Calculated properties

crystal; symmetry; case; functional; remark; result
W2B; I4/mcm; -; r²SCAN; -; DOS near EF (about ±0.2 eV) 0.530 states/eV per atom
TiAg5; P4/mmm; -; PBEsol; -; DOS near EF (about ±0.2 eV) 0.689 states/eV per atom
Mg2AuAg; Fm-3m; -; r²SCAN; -; "DOS near EF (about ±0.2 eV) 0.260 states/eV per atom; mean Fermi speed 13.18 10⁵ m/s; unscreened plasma energy averaged over polarisation directions 8.338 eV; direction-averaged resistivity scaling figure of merit (ρ0λ) 9.667 10⁻¹⁶ Ω m²"
NbVN2; P3m1; -; LDA; -; "DOS near EF (about ±0.2 eV) 0.539 states/eV per atom; mean Fermi speed 2.745 10⁵ m/s"
HfZn2; P6/mmm; -; LDA; -; "DOS near EF (about ±0.2 eV) 0.641 states/eV per atom; mean Fermi speed 4.497 10⁵ m/s"
TaNbCN; R3m; -; r²SCAN; -; "DOS near EF (about ±0.2 eV) 0.266 states/eV per atom; mean Fermi speed 8.171 10⁵ m/s; unscreened plasma energy averaged over polarisation directions 6.972 eV; ħω_p,ab 7.983 eV; Drude ħω_p (c-axis component) 4.288 eV; direction-averaged resistivity scaling figure of merit (ρ0λ) 8.871 10⁻¹⁶ Ω m²"
V3Rh5; Amm2; -; r²SCAN; doubtful: the average over energy may be far from the value at the Fermi level itself, and can even change the other way; DOS near EF (about ±0.2 eV) 0.948 states/eV per atom
BaSrIn; F-43m; -; HISS; -; "DOS near EF (about ±0.2 eV) 1.419 states/eV per atom; mean Fermi speed 1.876 10⁵ m/s; G_Hill 6.65 GPa; polycrystalline Young's modulus (Hill) 17.73 GPa; elastic stiffness coefficient c11 31.97 GPa; elastic stiffness coefficient c12 10.55 GPa"
CoNiAl2; P4/mmm; -; OFR2; -; "DOS near EF (about ±0.2 eV) 0.327 states/eV per atom; mean Fermi speed 6.186 10⁵ m/s; spin polarisation near the Fermi level 18.99 %; highest spin magnetic moment among all atomic sites 0.787 μB"
PtIr2Cu; P4/mmm; -; r2SCAN+rVV10; doubtful; "DOS near EF (about ±0.2 eV) 1.155 states/eV per atom; mean Fermi speed 3.677 10⁵ m/s"
LaCuSn; F-43m; -; OFR2; -; DOS near EF (about ±0.2 eV) 0.092 states/eV per atom
Ag2Al; C2/c; on the lattice of Ag2In; SOGGA11; -; DOS near EF (about ±0.2 eV) 0.357 states/eV per atom
TiNb2Mo; F-43m; -; rSCAN; -; "DOS near EF (about ±0.2 eV) 1.462 states/eV per atom; mean Fermi speed 4.540 10⁵ m/s"
CrPt5; P4/mmm; -; r²SCAN; -; "DOS near EF (about ±0.2 eV) 1.162 states/eV per atom; spin polarisation near the Fermi level 36.02 %; highest spin magnetic moment among all atomic sites 2.941 μB"
D022 VAl3; I4/mmm; +1.6% uniaxial strain along [100]; LDA; -; "DOS near EF (about ±0.2 eV) 0.252 states/eV per atom; mean Fermi speed 2.003 10⁵ m/s; energy relative to the unstrained structure 2.210 meV/atom; σ_uniaxial (tensile > 0) 3.153 GPa"
NbTiC2; P4/mmm; on the lattice of ZrTiC2; LDA; -; "DOS near EF (about ±0.2 eV) 0.341 states/eV per atom; mean Fermi speed 5.999 10⁵ m/s"